Computed values

formula, space group, case, method, remark, vacancy trapping energy of interstitial carbon neglecting zero-point energy (positive when trapping is favorable) [eV], "Eb(C–vacancy) for interstitial C (positive = bound, incl. r²SCAN ZPE) [eV]"
Ru1 Ti1, Pm-3m, "C bound to the Ti vacancy, 4 Ru and 1 Ti around the carbon atom", RPBE on rescaled r2SCAN geometries, not checked against measurements, 0.15, 0.20
NiSi, Pnma, "C trapped at a vacancy of Si, C next to 5 Ni", RPBE on rescaled r2SCAN geometries, not checked against measurements, 1.27, 1.31